DFT-HSE06 run on a Si vacancy near the interface of HfO2 on Si(001), 3.0 Å into the Si from interface 2, the lower (001) face of Si against HfO2, at a site bonded to 4 Si (remark: one site in one model; a nearby site is lower; a lower state of another sort isn't counted; not converged with the cell's size; this method missed its lab check; includes rebonding) finished: unrelaxed charge transition level (+2 → +1, initial-state geometry) with respect to the valence band top of Si = 0.22 eV, lattice relaxation energy following the vertical +2 → +1 transition = 0.22 eV, unrelaxed charge transition level (+1 → +2, initial-state geometry) with respect to the valence band top of Si = -0.31 eV, lattice relaxation energy following the vertical +1 → +2 transition = 0.31 eV, ΔQ between the relaxed geometries of charge states +2 and +1 = 8.6 amu^½ Å